{"formula": "isolated slab with 6 metal-atom layers built from bulk ferroelectric Pca21 HfO2 in the (100) orientation", "case": "clean 1×2 slab, polar direction c, 1 V_O and 2 substitutional Sc on Hf sites per 51 Å² cell, dopants in cation layer 1 (surface)", "xc": "r²SCAN on r²SCAN+rVV10 geometries", "remark": "not checked against measurements", "solution energy of scandium for host + bixbyite Sc2O3 → Sc-doped host + monoclinic HfO2 [eV per Sc]": -0.010, "E_vac offset change vs. undoped film (dopant-side face − far face) [eV]": -0.43}